Simulation summary

| Formula | Space group | Functional | Result |
|---|---|---|---|
| InGa2Al3N6 | P3m1 | DD-RSH-CAM | computed band gap 3.06 eV |
| Hf2Cu2Si2AsP | P4mm | r2SCAN | energy of formation -0.65 eV/atom |